Calculations on the 10 O atoms (those within 4 Å of the defect) at an O vacancy holding one H (charge -1; as H on metal; the missing O was bonded to 2 In and 1 Ga; nearest metals In at 1.6 Å, Ga at 2.4 Å, In at 2.4 Å, Ga at 2.8 Å and Zn at 3.1 Å) in In-Ga-Zn oxide (amorphous, 2:3:1 metal atomic ratio) with r²SCAN (remark: not checked against measurements; a learned potential made the glass; metals trap two of the electrons, and in HSE06 such forms are almost never as stable as charge +1; without the cell's charged background, about 0.2 eV higher per unit of positive charge) yield a mean O 1s binding energy shift in the initial-state approximation, relative to the same atoms without the defect of -0.12 eV.

With r²SCAN, we obtain for the 10 non-hydroxyl O atoms (those within 4 Å of the defect) at interstitial H (charge +1; as a hydroxyl; nearest metals Ga at 2.2 Å, Ga at 2.5 Å, In at 2.7 Å, In at 2.8 Å and Ga at 2.8 Å) in amorphous In-Ga mixed oxide with a molar In-to-Ga ratio of 2:1 (remark: not checked against measurements; a learned potential made the glass; without the cell's charged background, about 0.2 eV higher per unit of positive charge) a mean O 1s binding energy shift in the initial-state approximation, relative to the same atoms without the defect of 0.10 eV.

Calculations on the 13 O atoms (those within 4 Å of the defect) at an O vacancy holding one H (charge +1; as H on metal; the missing O was bonded to 4 In; nearest metals In at 2.2 Å, In at 2.3 Å, In at 2.3 Å, In at 2.4 Å and In at 3.6 Å) in amorphous In-Ga mixed oxide with a molar In-to-Ga ratio of 3:1 with r²SCAN (remark: not checked against measurements; a learned potential made the glass; without the cell's charged background, about 0.2 eV higher per unit of positive charge) yield a mean O 1s binding energy shift in the initial-state approximation, relative to the same atoms without the defect of 0.02 eV.

With r²SCAN, we obtain for the 18 O atoms (those within 4 Å of the defect) at an O vacancy with one H 3.0 Å away (charge -1; as H on metal; the missing O was bonded to 1 In, 1 Ga and 1 Zn; the metals nearest to the vacant site are Zn at 1.6 Å, In at 2.0 Å, Ga at 2.5 Å, Zn at 3.1 Å and Zn at 3.5 Å) in a-InGaZnO4 cooled at a rate of 270 × 10¹² K/s (remark: not checked against measurements; a learned potential made the glass; it may ionize in a larger cell; metals trap two of the electrons, and in HSE06 such forms are almost never as stable as charge +1; includes a lasting rearrangement of the glass; without the cell's charged background, about 0.2 eV higher per unit of positive charge) a mean O 1s binding energy shift in the initial-state approximation, relative to the same atoms without the defect of 0.05 eV.

With r²SCAN, we obtain for the 12 O atoms (those within 4 Å of the defect) at an O vacancy (charge +2; the missing O was bonded to 2 Ga and 1 Zn; nearest metals Ga at 2.5 Å, Zn at 2.7 Å, Ga at 2.7 Å, Ga at 2.9 Å and Ga at 3.1 Å) in In-Ga-Zn oxide (amorphous, 1:2:1 metal atomic ratio) (remark: not checked against measurements; a learned potential made the glass; without the cell's charged background, about 0.2 eV higher per unit of positive charge) a mean O 1s binding energy shift in the initial-state approximation, relative to the same atoms without the defect of 0.22 eV.

With r²SCAN, we obtain for the 14 O atoms (those within 4 Å of the defect) at an O vacancy (charge 0; the missing O was bonded to 1 In and 3 Zn; nearest metals In at 1.9 Å, Zn at 2.0 Å, Zn at 2.3 Å, Zn at 2.4 Å and In at 2.9 Å) in amorphous In-Zn mixed oxide with a molar In-to-Zn ratio of 1:1 (remark: not checked against measurements; a learned potential made the glass; it may ionize in a larger cell) a mean O 1s binding energy shift in the initial-state approximation, relative to the same atoms without the defect of 0.04 eV.

With r²SCAN, we obtain for the 17 non-hydroxyl O atoms (those within 4 Å of the defect) at an O vacancy holding two H (charge +2; as one H on metal and a hydroxyl; the missing O was bonded to 1 In, 1 Ga and 1 Zn; nearest metals Ga at 1.7 Å, In at 2.3 Å, Zn at 2.4 Å, In at 3.3 Å and Zn at 3.4 Å) in In-Ga-Zn oxide (amorphous, 2:1:2 metal atomic ratio) (remark: not checked against measurements; a learned potential made the glass; without the cell's charged background, about 0.2 eV higher per unit of positive charge) a mean O 1s binding energy shift in the initial-state approximation, relative to the same atoms without the defect of 0.13 eV.

With r²SCAN, we obtain for the 12 non-hydroxyl O atoms (those within 4 Å of the defect) at interstitial H (charge +1; as a hydroxyl; nearest metals Ga at 2.5 Å, In at 2.6 Å, Ga at 2.6 Å, Ga at 2.7 Å and In at 2.8 Å) in amorphous In-Ga mixed oxide with a molar In-to-Ga ratio of 1:1 (remark: not checked against measurements; a learned potential made the glass; includes a lasting rearrangement of the glass; without the cell's charged background, about 0.2 eV higher per unit of positive charge) a mean O 1s binding energy shift in the initial-state approximation, relative to the same atoms without the defect of 0.16 eV.

Calculations on the 14 O atoms (those within 4 Å of the defect) at an O vacancy (charge +2; the missing O was bonded to 1 In, 1 Ga and 1 Zn; nearest metals In at 2.2 Å, Ga at 2.5 Å, Zn at 2.7 Å, Zn at 2.7 Å and In at 3.5 Å) in amorphous In-Ga-Zn oxide (In:Ga:Zn = 3:2:1) with r²SCAN (remark: not checked against measurements; a learned potential made the glass; without the cell's charged background, about 0.2 eV higher per unit of positive charge) yield a mean O 1s binding energy shift in the initial-state approximation, relative to the same atoms without the defect of 0.15 eV.